Simulation summary

We ran r2SCAN on HSE06 geometries on a defect pair of Mg on the Ga site and Ge on the Ga site in monoclinic Ga2O3 (charge +1, spin 1/2, on the Ga site with 4 O at a mean 1.84 Å and the Ga site with 6 O at a mean 2.00 Å, about C1 symmetry, nucleus: Ga with 4 O at 1.82 to 1.90 Å, 1.9 Å from the atom with the most spin, the lower in isotropic coupling's size of 2 such) (remark: the isotropic part lacks core polarization; in a test radical the isotropic part was over 25% off the all-electron value) and found that its isotropic ⁶⁹Ga hyperfine coupling a is -57.9 MHz and its axial ⁶⁹Ga hyperfine coupling b (A∥ = a + 2b) is -1.01 MHz.
When a defect pair of Mn on the Ga site and Ge on the Ga site in wurtzite GaN (P6_3mc, #186) (charge +1, spin 2, about C1 symmetry, nucleus: Ga with 4 N at 1.93 to 1.97 Å, 3.18 Å from the atom with the most spin) is calculated with PBEsol on HSE06 geometries (remark: the isotropic part lacks core polarization), the isotropic ⁶⁹Ga hyperfine coupling a is 21.8 MHz and the axial ⁶⁹Ga hyperfine coupling b (A∥ = a + 2b) is 1.47 MHz.